Formula  Symmetry  Method  Grüneisen γ (PBEsol, 300 K)  PBEsol thermal pressure coefficient at 300 K [MPa/K]
tetragonal Cd1 Hg2 Li4 Pd1  I4/mmm  PBEsol, quasi-harmonic to first order  2.24  5.27